Calculated properties

orthorhombic AuYSi (No. 62), (001) surface, 11.6 Å film by DFT (r2SCAN) -> electronic DOS in a window of about ±0.2 eV centered on the Fermi energy 0.537 states/eV per atom
tetragonal Si7C (No. 121), neutral C(i), 32-atom cell by DFT (r2SCAN) -> calculated max. energy gap near E_F 0.420 eV, calculated gap between the highest occupied and lowest unoccupied levels 0.420 eV